Computed values

DFT-r2SCAN run on Hf3Co3Ni3In2Ga (space group Imm2) (remark: doubtful: the cells may be in different spin or electronic states, so their differences needn't come from the stated change) finished: E_mix (ref. HfCoNiIn and HfCoNiGa, both F-43m) = -21.13 meV per atom